- ordered Hf0.5Zr0.5O2 (#7), aluminum-yttrium pair (Al_Zr–Y_Hf), polar orthorhombic phase, Hf and Zr in alternate (001) planes, charge -1, spin 1/2, about C1 symmetry, nucleus: Hf with 7 O at 2.01 to 2.29 Å, 3.22 Å from the atom with the most spin: DD-PBE0 on HSE06 geometries (remark: this charge is never the stable one; the isotropic part lacks core polarization) A_iso(¹⁷⁷Hf) -2.15 MHz, dipolar ¹⁷⁷Hf hyperfine coupling constant T (A∥ = a_iso + 2T) 0.05 MHz
- (001) face of monoclinic HfO2, reconstructed while bare and then modified by O-to-S exchange at 8.5 per nm², recoil ejection of HfS from the surface, kick along the outward normal to the group HfS as a whole with ligands that it shared with its neighbours, which has 2 Hf-O, 3 Hf-S and 1 S-Hf bonds to the surface and whose Hf lies 1.38 Å below the highest atom, 1.06 nm² cell at 0 K: r2SCAN+rVV10 on r2SCAN geometries (remark: not checked against measurements) frozen-fragment dissociation energy for loss of neutral HfS 15.21 eV
- the reaction HCOOH* → HCO* + OH* on Rh(111) precovered with 2.5 Me-amd per nm², 1.57 nm² cell, Me-amd: N,N'-dimethylacetamidinate: harmonic transition-state theory on RPBE//rev-vdW-DF2 (remark: the barrier may be too high, as the path starts above the reactants' lowest state; any barrier to entering the layer is left out) log10 of the reactive sticking coefficient at 300 °C, neglecting site blocking by the layer -12.9
- single Al adatom at an A-type step on Al(111) with W in every other edge site: PBEsol (remark: the adatom is metastable, as it's lower once it enters or rearranges the surface; probably depends on the cell's size; the added element's arrangement is assumed) nearest-neighbour distance to W at the foot of the step 2.63 Å, Bader partial charge at the base of the step 0.30 e, Hirshfeld spin moment, absolute value, at the step's foot 0.00 μ_B
- clean Ta(110), ordered monolayer of the sulfonic acid C18H38O3S (R-SO3H → RSO3* + ½ H2, R = octadecyl), 5.21 molecules per nm², 2 per cell: rev-vdW-DF2 (remark: not checked against measurements) average reaction energy per adsorbate (uncoated surface and gas as reference, negative = favourable) -3.86 eV, monolayer formation energy per unit area from the uncoated surface and the gas (negative if favourable) -20.1 eV/nm², substrate workfunction (WF) before SAM deposition 5.01 eV
- a Si dangling bond (backed by two Si and one O) near the interface of HfO2 on Si(001), 0.4 Å into the Si from interface 1, the upper (001) face of Si against HfO2, total charge 0, reaction: Si-H + H2O → Si-OH + H2: HSE06 + transition-state theory with a kT/h prefactor (remark: one path at one site in one model; the reactants have a lower arrangement; the start differs between HSE06 and r2SCAN; not checked against measurements) lg(kf/s⁻¹), ZPE-corrected, at 125 °C -5.2, lg(kf/s⁻¹), ZPE-corrected, at 400 °C 2.5
- a single Au adatom on bare InP(110): transition-state theory on HSE06//r2SCAN+rVV10 with r2SCAN+rVV10's prefactor (remark: the same calculation in r2SCAN+rVV10 missed its lab check on barriers) site-to-site jump frequency per path along the easiest direction at 25 °C 3.6e+08 s⁻¹, site-to-site jump frequency per path along the easiest direction at 100 °C 1.9e+09 s⁻¹, site-to-site jump frequency per path along the easiest direction at 250 °C 1.2e+10 s⁻¹, site-to-site jump frequency per path along the easiest direction at 400 °C 3.4e+10 s⁻¹
- gaseous Pt(OH)(hfac)⁺, doublet, cation of: (hexafluoroacetylacetonato)(hydroxo)platinum: ωB97X-D3(BJ) ZPE 2.244 eV